Calculated properties

Ir2Sr6LiNaO12 [R32] by DFT-LDA => electronic DOS in a window of about ±0.4 eV centered on the Fermi energy 0.504 states/eV per atom, spin polarisation of the electronic states near the Fermi level -22.74 %, maximum local spin moment 0.667 μ_B
AlInBAs3 [P3m1], neutral As_In center, 24-atom simulation cell by PBE+D3 => electronic DOS in a window of about ±0.4 eV centered on the Fermi energy 0.128 states/eV per atom
Zr3HfN4 [P-3m1], Ti_Zr center (site 1 of 3), 16.7% Ti doping by DFT (PBE) => electronic DOS in a window of about ±0.4 eV centered on the Fermi energy 0.272 states/eV per atom
Pd2Cu3 [P4/mmm], Au substituting for Cu (site 2 of 4), 8.33% Au by DFT-LDA (remark: doubtful) => electronic DOS in a window of about ±0.4 eV centered on the Fermi energy 0.467 states/eV per atom
NbTiH4 [R-3m] by DFT (PBE) => electronic DOS in a window of about ±0.4 eV centered on the Fermi energy 0.391 states/eV per atom
B1 yttrium monophosphide by SCAN => electronic DOS in a window of about ±0.4 eV centered on the Fermi energy 0.086 states/eV per atom
VTiSr2O6 [P4/mmm] by revTPSS => electronic DOS in a window of about ±0.4 eV centered on the Fermi energy 0.219 states/eV per atom, spin polarisation of the electronic states near the Fermi level 81.27 %
PbInTa6 [Pm-3] by AM05 (remark: doubtful) => electronic DOS in a window of about ±0.4 eV centered on the Fermi energy 1.098 states/eV per atom